Calculated properties

θ-Al2O3 in C2/m, (100) surface, 11.5 Å film | HSE06@PBE | calculated band gap: 6.14 eV; vs measured: bulk Al2O3 (θ, C2/m): band gap = 7.4 eV
aluminum indium nitride (AlIn3N4) in P-43m | PBEsol | density: 6.306 g/cm³ | mean distance to the nearest neighbour: 2.007 Å | lattice constant a: 4.828 Å | mean distance from In to its 4 nearest neighbours: 2.154 Å | mean distance from Al to its 4 nearest neighbours: 1.919 Å
(10-10) wurtzite InSb surface in P63mc, 8.0 Å thick film | MACE-MPA-0 (machine-learned potential) | surface energy: 0.36 J/m²
Fe2CoCu in Pmmm, (110) surface, 8.3 Å film | revPBE (remark: doubtful: it includes the strain energy of another functional's geometry) | surface energy: 1.79 J/m²
cesium chromium sulfide (CsCrS2) in R-3m | PBEsol | volume: 22.0 Å³ per atom
Zr4Al2CO in P-3m1 | PBEsol | lattice constant a: 3.247 Å | lattice constant c: 14.38 Å
RbSbF6 in R-3, (11-20) surface, 3.9 Å film | r2SCAN | electron affinity: 3.31 eV
Cd4HgZnSe3Te3 in Cm | AM05 (remark: doubtful: it includes the strain energy of another functional's geometry) | formation energy: -0.36 eV per atom
Ag2AlGaAs2I2 in C2, (100) surface, 9.2 Å film | HSE06@PBE | calculated band gap: 1.17 eV
magnesium tin oxide (MgSnO2) in Pm, gallium replacing magnesium (site 2 of 3), on 1 of 6 sublattice sites | PBE+D3(BJ) | substitution energy: 3.27 eV
yttrium aluminum nitride (YAl4N5) in C2/m, (1 0 0) surface plane, 4.3 Å thick film | PBEsol | mean distance to the nearest neighbour: 1.861 Å | distance between the film's outermost nuclei: 3.130 Å | shortest distance between two atoms: 1.805 Å
hcp Cu in P63/mmc, (11-20) surface, 5.1 Å film | SevenNet-l3i5 (machine-learned potential) | surface energy: 1.55 J/m²; vs measured: Cu (Fm-3m): mean surface energy = 1.65 J/m²
TiVS2 in Pmc21, (010) surface, 5.8 Å film | PET-MAD-S 1.6 (machine-learned potential) | surface energy: 1.75 J/m²
Cd3PbS2Se2 in I4/mmm | PBEsol | density of states within about 0.4 eV of the Fermi level: 0.113 states/eV per atom | shear modulus (Hill average): 31.80 GPa | Young's modulus (Hill average): 82.83 GPa | highest zone-centre vibration of the computed cell: 191.6 cm⁻¹ | Poisson's ratio (Hill average): 0.302 | longitudinal speed of sound in a polycrystal: 3.987 km/s
scandium indium sulfide (ScInS3) in Cm, (0 1 0) surface plane, 7.6 Å thick film | PBE | calculated smallest direct gap: 1.506 eV
tungsten molybdenum carbide (WMoC2) in P-3m1 | PET-OMat-S (machine-learned potential) | formation energy: 0.01 eV per atom